- CaMnIn2Cl6 (space group R-3): r²SCAN+U+rVV10 formation energy per atom -1.67 eV per atom
- ZnAuCuMn (space group #216): r2SCAN meta-GGA formation energy per atom -0.15 eV per atom